{"compound": "Zr2Ti3Ge4", "space_group": "P21/c", "system": "at 8 GPa", "method": "DFT (r2SCAN)", "density of states within about 0.4 eV of the Fermi energy [states/eV per atom]": 0.553}
{"compound": "Hf₂ZrCr₃N₆", "space_group": "P6̄2m", "system": "with the lattice vectors of Hf₂ZrMo₃N₆", "method": "DFT (LDA)", "remark": "doubtful: the average over energy may be far from the value at the Fermi level itself, and can even change the other way", "density of states within about 0.4 eV of the Fermi energy [states/eV per atom]": 0.686}
{"compound": "TiVO₄", "space_group": "Cmmm", "method": "DFT (PBEsol)", "density of states within about 0.4 eV of the Fermi energy [states/eV per atom]": 0.455, "DOS spin polarization near EF [%]": 83.55, "largest local magnetic moment (spin contribution) [μB]": 0.917, "total energy with respect to the I41md-ordered phase [meV/atom]": 14.58}
{"compound": "Pd₃Ni₁₃", "space_group": "P6̄m2", "system": "at a pressure of 10 GPa", "method": "DFT (r2SCAN)", "density of states within about 0.4 eV of the Fermi energy [states/eV per atom]": 1.165, "DOS spin polarization near EF [%]": -75.95, "largest local magnetic moment (spin contribution) [μB]": 0.835}
{"compound": "C₂₄H₁₂Cl₄N₄O₂S₈", "space_group": "P1̄", "method": "r2SCAN+D3(BJ)", "density of states within about 0.4 eV of the Fermi energy [states/eV per atom]": 0.078}
{"compound": "TaS₂", "space_group": "Pa3̄", "method": "DFT (LDA)", "density of states within about 0.4 eV of the Fermi energy [states/eV per atom]": 0.888}
{"compound": "Ti2Si2O7", "space_group": "C2/m", "system": "on the lattice of Sc2Si2O7", "method": "PBEsol+SOC", "density of states within about 0.4 eV of the Fermi energy [states/eV per atom]": 0.504, "largest local magnetic moment (spin contribution) [μB]": 0.891, "magnitude of the largest atomic orbital magnetic moment [μB]": 0.028}
{"compound": "MoCu₃S₄", "space_group": "Ima2", "method": "DFT (r2SCAN)", "density of states within about 0.4 eV of the Fermi energy [states/eV per atom]": 0.380, "total energy with respect to the P4̄3m-ordered phase [meV/atom]": 128.6}
{"compound": "PuSi₃", "space_group": "P4/mmm", "method": "hybrid DFT (HSE06)", "density of states within about 0.4 eV of the Fermi energy [states/eV per atom]": 0.412}
{"compound": "ScFeSi", "space_group": "Pnma", "method": "MS2", "density of states within about 0.4 eV of the Fermi energy [states/eV per atom]": 0.907}
{"compound": "MnFe₄Pt₃Pd₄", "space_group": "Pmmm", "method": "DFT (PBEsol)", "remark": "not the ground state", "density of states within about 0.4 eV of the Fermi energy [states/eV per atom]": 0.921, "DOS spin polarization near EF [%]": -39.49, "largest local magnetic moment (spin contribution) [μB]": 3.604}
{"compound": "V₁₂Cr₂SiGe", "space_group": "Fm3̄", "method": "DFT (r2SCAN)", "density of states within about 0.4 eV of the Fermi energy [states/eV per atom]": 0.905}
{"compound": "Nb₃Pd₄Si₄", "space_group": "Immm", "method": "DFT (PBEsol)", "density of states within about 0.4 eV of the Fermi energy [states/eV per atom]": 0.602, "VRH shear modulus G [GPa]": 72.69, "VRH-averaged elastic modulus E [GPa]": 194.1, "Poisson's ratio (Voigt–Reuss–Hill average)": 0.335, "longitudinal wave speed cL in a polycrystal [km/s]": 5.972, "isotropic aggregate VS [km/s]": 2.973}
{"compound": "URh2Ge2", "space_group": "I4/mmm", "method": "DFT (LDA)", "density of states within about 0.4 eV of the Fermi energy [states/eV per atom]": 1.633, "largest local magnetic moment (spin contribution) [μB]": 1.779}
{"compound": "Mn₆Fe₃Co₂Ni", "space_group": "Cm", "system": "+1% (001) biaxial strain", "method": "DFT (r2SCAN)", "density of states within about 0.4 eV of the Fermi energy [states/eV per atom]": 1.290, "strain energy per atom [meV/atom]": 3.362, "mean in-plane stress (negative in compression) [GPa]": 5.120}
{"compound": "Hf₆NO", "space_group": "P3̄", "system": "+1% (0001) biaxial strain", "method": "DFT (r2SCAN)", "density of states within about 0.4 eV of the Fermi energy [states/eV per atom]": 0.495, "strain energy per atom [meV/atom]": 3.334, "mean in-plane stress (negative in compression) [GPa]": 2.964}
{"compound": "V₂Mo₂Se₃Te₅", "space_group": "Cm", "system": "at a pressure of 8 GPa", "method": "r2SCAN+rVV10", "density of states within about 0.4 eV of the Fermi energy [states/eV per atom]": 0.545}
{"compound": "Ni₅In₂", "space_group": "Cccm", "method": "DFT (LDA)", "density of states within about 0.4 eV of the Fermi energy [states/eV per atom]": 1.016}
{"compound": "MnSnNi₆", "space_group": "P4/mmm", "method": "WC", "density of states within about 0.4 eV of the Fermi energy [states/eV per atom]": 0.985, "DOS spin polarization near EF [%]": 5.44, "largest local magnetic moment (spin contribution) [μB]": 3.173}
{"compound": "Nb₃WSi₂C₆", "space_group": "P3m1", "system": "sheared by +1.5% between the [112̄0] and [0001] axes", "method": "hybrid DFT (HSE06)", "remark": "doubtful: the average over energy may be far from the value at the Fermi level itself, and can even change the other way", "density of states within about 0.4 eV of the Fermi energy [states/eV per atom]": 0.303}
{"compound": "Hf₂Ta₂S₅Se₃", "space_group": "P3m1", "system": "at a pressure of 3 GPa", "method": "r2SCAN+D3(BJ)", "density of states within about 0.4 eV of the Fermi energy [states/eV per atom]": 0.322}
{"compound": "Sn3Bi2Se3Te3", "space_group": "C2/m", "system": "+3% biaxial strain in the (010) plane, other dimensions held", "method": "EV93", "density of states within about 0.4 eV of the Fermi energy [states/eV per atom]": 0.307}
{"compound": "Ti₈C₂N₃", "space_group": "C2/m", "method": "v2-sregTM", "density of states within about 0.4 eV of the Fermi energy [states/eV per atom]": 0.519}
{"compound": "CaCu₂O₃", "space_group": "Pmmn", "method": "PBEsol+D3", "density of states within about 0.4 eV of the Fermi energy [states/eV per atom]": 0.288}